- amorphous InGaZnO4 of low density (4.75 g/cm³), O atom (bonded to 2 In and 1 Zn; 3.38 Å from the defect) at an O vacancy with one H 4.1 Å away (charge +1; as H on metal; the missing O was bonded to 2 Ga and 1 Zn; the metals nearest to the vacant site are Zn at 2.0 Å, Ga at 2.5 Å, Ga at 3.3 Å, In at 3.6 Å and In at 3.7 Å): r2SCAN (remark: not checked against measurements; a learned potential made the glass; includes a lasting rearrangement of the glass; without the cell's charged background, about 0.2 eV higher per unit of positive charge; with the core hole its sign may differ) initial-state O 1s binding energy relative to the average for oxygen in the defect-free film 0.07 eV, O 1s binding energy shift without final-state effects, relative to the same atom in the absence of the defect -0.19 eV
- amorphous indium zinc oxide with an atomic In:Zn ratio of 5:1, O atom (bonded to 4 In; 3.52 Å from the defect) at an O vacancy with one H 2.1 Å away (charge -1; as H on metal; the missing O was bonded to 3 In; the metals nearest to the vacant site are In at 1.7 Å, In at 1.8 Å, In at 2.2 Å, In at 3.6 Å and In at 3.9 Å): r2SCAN (remark: not checked against measurements; a learned potential made the glass; the structure isn't a minimum in HSE06; metals trap two of the electrons, and in HSE06 such forms are almost never as stable as charge +1; without the cell's charged background, about 0.2 eV higher per unit of positive charge; with the core hole its sign may differ) initial-state O 1s binding energy relative to the average for oxygen in the defect-free film 0.31 eV, O 1s binding energy shift without final-state effects, relative to the same atom in the absence of the defect 0.41 eV
- amorphous HfO2/amorphous InGaZnO4 heterostructure, model's only O atom bonded to two Hf in the amorphous HfO2 in a stack: PBEsol on HSE06 geometries (remark: atoms' shifts narrowly missed their lab check; one small model of the interface) initial-state O 1s BE shift vs. the mean BE inside a-HfO2 -0.14 eV
- amorphous In-Ga-Zn-O (In:Ga:Zn = 2:3:1), O atom (neighbours Ga at 1.89 Å (which has 4 O), Zn at 1.93 Å (3 O), In at 2.24 Å (5 O), In at 2.32 Å (5 O); 3.08 Å from the defect) at an O vacancy with one H 6.0 Å away (charge -1; as H on metal; the missing O was bonded to 1 In and 2 Ga; the metals nearest to the vacant site are In at 2.0 Å, Zn at 2.3 Å, Ga at 2.5 Å, Ga at 3.0 Å and In at 3.1 Å): r2SCAN (remark: not checked against measurements; a learned potential made the glass; it may ionize in a larger cell; metals trap two of the electrons, and in HSE06 such forms are almost never as stable as charge +1; without the cell's charged background, about 0.2 eV higher per unit of positive charge; with the core hole its sign may differ) initial-state O 1s binding energy relative to the average for oxygen in the defect-free film 1.01 eV, O 1s binding energy shift without final-state effects, relative to the same atom in the absence of the defect 0.84 eV
- amorphous In2O3, O atom (bonded to 4 In; 2.84 Å from the defect) at an O vacancy holding two H (charge +2; as one H on metal and a hydroxyl; the missing O was bonded to 3 In; nearest metals In at 2.2 Å, In at 2.3 Å, In at 2.4 Å, In at 3.2 Å and In at 3.2 Å): r2SCAN (remark: not checked against measurements; a learned potential made the glass; without the cell's charged background, about 0.2 eV higher per unit of positive charge; with the core hole its sign may differ) initial-state O 1s binding energy relative to the average for oxygen in the defect-free film 0.51 eV, O 1s binding energy shift without final-state effects, relative to the same atom in the absence of the defect 0.14 eV
- amorphous In-Zn oxide (In:Zn = 1:1), O atom (bonded to 1 In and 3 Zn; 3.23 Å from the defect) at an O vacancy with one H 4.6 Å away (charge -1; as H on metal; the missing O was bonded to 3 In and 1 Zn; the metals nearest to the vacant site are In at 1.7 Å, In at 2.3 Å, In at 2.5 Å, In at 2.5 Å and Zn at 3.5 Å): r2SCAN (remark: not checked against measurements; a learned potential made the glass; it may ionize in a larger cell; metals trap two of the electrons, and in HSE06 such forms are almost never as stable as charge +1; without the cell's charged background, about 0.2 eV higher per unit of positive charge; with the core hole its sign may differ) initial-state O 1s binding energy relative to the average for oxygen in the defect-free film -0.23 eV, O 1s binding energy shift without final-state effects, relative to the same atom in the absence of the defect 0.10 eV
- amorphous gallium zinc oxide with an atomic Ga:Zn ratio of 1:1, O atom (bonded to 1 Ga and 2 Zn; 1.64 Å from the defect) at interstitial H (charge -1; as a hydroxyl; nearest metals Zn at 2.3 Å, Zn at 2.5 Å, Zn at 2.6 Å, Zn at 2.6 Å and Ga at 2.8 Å): r2SCAN (remark: not checked against measurements; a learned potential made the glass; metals trap two of the electrons; without the cell's charged background, about 0.2 eV higher per unit of positive charge; with the core hole its sign may differ) initial-state O 1s binding energy relative to the average for oxygen in the defect-free film -0.07 eV, O 1s binding energy shift without final-state effects, relative to the same atom in the absence of the defect 0.22 eV
- amorphous In-Ga-Zn-O (In:Ga:Zn = 3:2:1), O atom (bonded to 1 In, 1 Ga and 1 Zn; 3.83 Å from the defect) at an O vacancy holding one H (charge +1; as H on metal; the missing O was bonded to 1 Ga and 3 Zn; nearest metals Ga at 1.8 Å, Zn at 2.1 Å, Zn at 2.4 Å, Zn at 2.5 Å and In at 3.2 Å): r2SCAN (remark: not checked against measurements; a learned potential made the glass; without the cell's charged background, about 0.2 eV higher per unit of positive charge; with the core hole its sign may differ) initial-state O 1s binding energy relative to the average for oxygen in the defect-free film 0.29 eV, O 1s binding energy shift without final-state effects, relative to the same atom in the absence of the defect -0.11 eV
- amorphous gallium zinc oxide with an atomic Ga:Zn ratio of 1:2, O atom (bonded to 1 Ga and 3 Zn; 3.82 Å from the defect) at an O vacancy (charge +2; the missing O was bonded to 1 Ga and 3 Zn; nearest metals Zn at 2.1 Å, Zn at 2.3 Å, Zn at 2.5 Å, Ga at 3.1 Å and Zn at 3.3 Å): r2SCAN (remark: not checked against measurements; a learned potential made the glass; includes a lasting rearrangement of the glass; without the cell's charged background, about 0.2 eV higher per unit of positive charge; with the core hole its sign may differ) initial-state O 1s binding energy relative to the average for oxygen in the defect-free film 0.20 eV, O 1s binding energy shift without final-state effects, relative to the same atom in the absence of the defect 0.57 eV
- amorphous gallium zinc oxide with an atomic Ga:Zn ratio of 1:5, O atom (bonded to 1 Ga and 3 Zn; 3.95 Å from the defect) at an O vacancy holding one H (charge +1; as H on metal; the missing O was bonded to 1 Ga and 3 Zn; nearest metals Ga at 1.8 Å, Zn at 2.1 Å, Zn at 2.6 Å, Zn at 2.8 Å and Ga at 3.2 Å): r2SCAN (remark: not checked against measurements; a learned potential made the glass; without the cell's charged background, about 0.2 eV higher per unit of positive charge; with the core hole its sign may differ) initial-state O 1s binding energy relative to the average for oxygen in the defect-free film 0.12 eV, O 1s binding energy shift without final-state effects, relative to the same atom in the absence of the defect 0.25 eV
- amorphous indium gallium oxide with an atomic In:Ga ratio of 1:1, O atom (bonded to 1 In and 2 Ga; 2.66 Å from the defect) at an O vacancy holding one H (charge +1; as H on metal; the missing O was bonded to 2 In and 2 Ga; nearest metals Ga at 1.6 Å, In at 2.2 Å, In at 2.3 Å, Ga at 2.6 Å and Ga at 3.6 Å): r2SCAN (remark: not checked against measurements; a learned potential made the glass; without the cell's charged background, about 0.2 eV higher per unit of positive charge; with the core hole its sign may differ) initial-state O 1s binding energy relative to the average for oxygen in the defect-free film 0.02 eV, O 1s binding energy shift without final-state effects, relative to the same atom in the absence of the defect -0.09 eV
- amorphous Al2O3/amorphous InGaZnO4 heterostructure, model's only O atom bonded to two Al, one In and one Zn in the amorphous Al2O3 in a stack: PBEsol on HSE06 geometries (remark: atoms' shifts narrowly missed their lab check; one small model of the interface) initial-state O 1s BE shift vs. the mean BE inside a-Al2O3 0.88 eV
- amorphous In-Ga-Zn-O (In:Ga:Zn = 2:1:3), O atom (bonded to 2 In, 1 Ga and 1 Zn; 3.05 Å from the defect) at an O vacancy (charge +2; the missing O was bonded to 2 In and 2 Zn; nearest metals In at 2.3 Å, In at 2.6 Å, Zn at 2.7 Å, Zn at 3.0 Å and Zn at 3.1 Å): r2SCAN (remark: not checked against measurements; a learned potential made the glass; without the cell's charged background, about 0.2 eV higher per unit of positive charge; with the core hole its sign may differ) initial-state O 1s binding energy relative to the average for oxygen in the defect-free film 0.36 eV, O 1s binding energy shift without final-state effects, relative to the same atom in the absence of the defect 0.28 eV
- amorphous indium gallium oxide with an atomic In:Ga ratio of 1:2, O atom (bonded to 3 In and 1 Ga; 2.96 Å from the defect) at an O vacancy holding two H (charge 0; as two H on metals; the missing O was bonded to 2 Ga; nearest metals Ga at 1.7 Å, Ga at 1.9 Å, Ga at 2.6 Å, In at 3.4 Å and In at 3.5 Å): r2SCAN (remark: not checked against measurements; a learned potential made the glass; includes a lasting rearrangement of the glass; with the core hole its sign may differ) initial-state O 1s binding energy relative to the average for oxygen in the defect-free film -0.18 eV, O 1s binding energy shift without final-state effects, relative to the same atom in the absence of the defect -0.04 eV
- amorphous In-Ga-Zn-O (In:Ga:Zn = 4:1:1), O atom (bonded to 3 In and 1 Zn; 3.79 Å from the defect) at interstitial H (charge +1; as a hydroxyl; nearest metals Zn at 2.4 Å, Zn at 2.5 Å, In at 2.6 Å, Ga at 2.6 Å and Ga at 2.8 Å): r2SCAN (remark: not checked against measurements; a learned potential made the glass; without the cell's charged background, about 0.2 eV higher per unit of positive charge; with the core hole its sign may differ) initial-state O 1s binding energy relative to the average for oxygen in the defect-free film 0.43 eV, O 1s binding energy shift without final-state effects, relative to the same atom in the absence of the defect 0.09 eV
- amorphous In-Zn oxide (In:Zn = 2:1), O atom (bonded to 4 In; 3.11 Å from the defect) at an O vacancy (charge +2; the missing O was bonded to 3 In; nearest metals In at 2.3 Å, In at 2.7 Å, In at 2.8 Å, Zn at 2.9 Å and Zn at 3.0 Å): r2SCAN (remark: not checked against measurements; a learned potential made the glass; includes a lasting rearrangement of the glass; without the cell's charged background, about 0.2 eV higher per unit of positive charge; with the core hole its sign may differ) initial-state O 1s binding energy relative to the average for oxygen in the defect-free film -0.15 eV, O 1s binding energy shift without final-state effects, relative to the same atom in the absence of the defect 0.22 eV